First-principles data

Ni on Al's site in alpha-Al2O3 [R-3c] (net spin 1 μB at charge 0 and 2 μB at charge -1) was studied in HSE06 hybrid DFT (remark: such values missed their lab check), where its Franck–Condon energy E_FC in final charge state 0, from the ground-state geometry of initial charge state -1 equals 1.23 eV, its dimensionless Huang–Rhys coupling constant S for the defect relaxing in charge state 0 from its charge -1 geometry equals 17, its effective vibrational quantum ħΩ at charge 0 along the generalized coordinate Q between charge states 0 and -1 equals 64 meV, its Franck–Condon energy E_FC in final charge state -1, from the ground-state geometry of initial charge state 0 equals 1.38 eV, its dimensionless Huang–Rhys coupling constant S for the defect relaxing in charge state -1 from its charge 0 geometry equals 19 and its effective vibrational quantum ħΩ at charge -1 along the generalized coordinate Q between charge states 0 and -1 equals 64 meV. Within RPBE//rev-vdW-DF2, the reaction Ta((CH3)3CN)(N(CH3)2)3(NH2)* + H* → Ta((CH3)3CN)(N(CH3)2)2(NH2)* + HN(CH3)2* on N-terminated ε-TaN(10-11) (remark: this method puts whole depositions too far uphill) is found to have a reaction energy with each species adsorbed separately of -1.35 eV.